Computed values

1. Ir2RuW (Cmcm, No. 63): PBEsol lowest optical phonon frequency at Γ (imaginary shown as negative) 106.3 cm⁻¹, EPC constant λ 0.258, 300 K electron mean free path 14.18 nm
2. Br6Cs2RbW (Fm-3m, No. 225): r2SCAN+D3(BJ) formation energy per atom -1.4 eV/atom